First-principles data

Compound & Case & Functional & Remark & Theoretical thin-slab energy gap before the reaction step, taking surface states into account [eV] & Theoretical thin-slab energy gap with the products still on the surface, taking surface states into account [eV] \\
\hline
α-cristobalite SiO$_2$(101) surface with 4.9 NH$_2$ groups per nm² & etch step (*O)3Si(OH) + H2O(g) → (*O)2Si(OH)2 + *OH (H2O breaking the Si-O back bond, with a neighbouring group of the surface as the proton's relay), supercell cross-section 1.63 nm² & r²SCAN+rVV10 & the surface is metastable, as it has a lower form & 5.52 & 5.36 \\